We ran DFT (r2SCAN) on a neutral magnesium monovacancy in monoclinic MgZn₄ (C2/m) (supercell of 30 atoms) and found that its average outward relaxation of the first-neighbor shell around the defect is -0.101 Å and its maximum atomic displacement in the host lattice is 0.115 Å.